Computed values

KTlCl2 (P4/mmm), Rb substituting for K, 1 in 8 / PBEsol+D3 / substitution energy -0.09 eV
MgCd4S2Se3 (Cm), neutral S vacancy (next to 4 Cd), 30-atom cell / HSE06 / mean outward shift of the defect site's first shell of neighbours -0.223 Å / largest shift of a host atom 0.649 Å
monoclinic Sn2SiGeN4 (Cm) / PET-OMat-S (machine-learned potential) / formation energy -0.22 eV/atom
Ce2N2Se (P-3m1), (10-11) surface, 6.1 Å film / r2SCAN / ionization potential 2.81 eV
rhombohedral Sb2Se2Te (R3m), Be dopant on a Sb site (next to 3 Se and 3 Te), x_Be = 25% / r2SCAN+rVV10 / calculated widest gap near the Fermi level 0.692 eV / calculated gap between filled and empty levels 0.000 eV
orthorhombic Al2VO5 (Cmcm), (001)-oriented surface, 9.6-Å-thick slab / r2SCAN+D3(BJ)-ATM / electron affinity 4.51 eV
cubic Sr2ZrAlO6 (Fm-3m) / HISS / density of states within about 0.4 eV of the Fermi level 0.361 states/eV per atom
GaAl3P3As, (11-20) slab, ~10 Å thick, indexed on the ordered crystal's axes, outermost As replaced by Sb / HSE06 / ionization potential 5.90 eV
monoclinic InGa5P2As4 (Cm), neutral antisite Ga on the As sublattice (site 2 of 4), 36-atom cell, chemical potentials of the pure elements / PBEsol / formation energy 1.62 eV
orthorhombic MnPt4Co2Ni2 (Immm) / r2SCAN / formation energy -0.20 eV/atom
Ca2Au3Zn6 (P31m), neutral Zn-on-Au antisite, 33-atom cell / r2SCAN / mean outward shift of the defect site's first shell of neighbours -0.057 Å / largest shift of a host atom 0.109 Å
double perovskite Sr2AlNbO6, Ga dopant on an Al site, on 1 of 4 sublattice sites / PET-OMat-S+D3(BJ) (machine-learned potential) / substitution energy 3.24 eV
tetragonal Ta2Nb (I4/mmm), (100)-oriented surface, 11.5-Å-thick slab / vdW-DF-cx (remark: doubtful: it includes the strain energy of another functional's geometry) / surface energy 3.03 J/m2
Pt2Cu (Pnma) / N12 / density of states within about 0.4 eV of the Fermi level 0.849 states/eV per atom
cubic Mg2Si, (311)-oriented surface, 17.2-Å-thick slab / r2SCAN (remark: doubtful: the gap is so narrow that the bands may be crossed or inverted) / calculated smallest direct gap 0.138 eV [measured: bulk Mg2Si (fluorite, Fm-3m): smallest direct gap = 2.1 eV (Γ15 to Γ1 transition, from optical spectra)]
monoclinic LuHOSe (P2_1/m) / MACE-MPA-0+D3(BJ) (machine-learned potential) / volume 15.3 Å³/atom